crystal & case & functional & remark & ¹⁷O quadrupole coupling C_Q (eQV_zz/h) [MHz] \\
\hline
amorphous InGaZnO4 generated with a cooling rate of 3 K/ps & O atom (bonded to 3 In and 1 Zn; 3.43 Å from the defect) at interstitial H (charge -1; as a hydroxyl; nearest metals Zn at 2.5 Å, Ga at 2.7 Å, Ga at 2.8 Å, Zn at 2.8 Å and In at 2.9 Å) & LAK on r²SCAN geometries & such values missed their lab check; a learned potential made the glass; metals trap two of the electrons, and in HSE06 such forms are almost never as stable as charge +1 & 1.33 \\